alpha-AlF3, antimony-on-aluminum substitution (SbAl) by DFT-HSE06 -> shortest Sb–F bond length, q = +2 1.87 Å, off-center displacement of Sb (charge state +2) 0.00 Å, shortest Sb–F bond length, q = +1 1.99 Å, off-center displacement of Sb (charge state +1) 0.00 Å, shortest Sb–F bond length, q = 0 2.11 Å, off-center displacement of Sb (charge state 0) 0.13 Å